In3GaAs3Sb (R3m, rhombohedral)
functional: GGA-PBEsol
remark: without LO-TO splitting
highest zone-center phonon: 244 cm⁻¹